First-principles data

crystal & symmetry & case & functional & remark & result \\
\hline
Rb3As & P63/mmc & - & SCAN & doubtful & N(E) within ~0.4 eV of E$_F$ 0.085 states/eV per atom \\
Bi$_2$CaMn (100) & P4/nmm & 9.0 Å film & r²SCAN & not the ground state; doubtful: it includes the strain energy of another functional's geometry & γ$_{surf}$ 0.70 J m⁻² \\
SSeSi & P3m1 & - & HSE03 & - & theoretical band-gap energy 1.15 eV \\
Ta3WMo2 & Amm2 & neutral W-on-Ta antisite (next to 4 Mo, 6 Ta and 4 W), 24-atom cell & r²SCAN & - & largest displacement magnitude among host-lattice atoms 0.030 Å \\
Al3InSbAs3 & R3m & - & GGA-PBE & - & Hill shear modulus 32.40 GPa; modulus of elasticity (Hill average) 81.80 GPa; largest normal-mode wavenumber at the simulation cell's Brillouin-zone center 349.2 cm^-1; ΔE$_{mix}$ vs. P$\bar{4}$3m Al$_3$InSb$_4$ and P$\bar{4}$3m Al$_3$InAs$_4$ 24.66 meV atom⁻¹ \\
ThCr2Si2-type BaRh2As2 & I4/mmm & Pt substituting for Rh, 25% Pt & r²SCAN & doubtful & cell length c 12.97 Å \\
HfO$_8$Sn$_3$ & P2/m & neutral oxygen-site vacancy (site 4 of 4), 24-atom cell, from the pure elements & GGA-PBE & - & formation energy E$_f$ 4.21 eV \\
ordered AlP$_{0.5}$As$_{0.5}$ & R3m & - & PET-OMat-S (machine-learned potential) & - & lowest optical-branch frequency at the BZ center (negative for an imaginary mode) 86.50 cm^-1 \\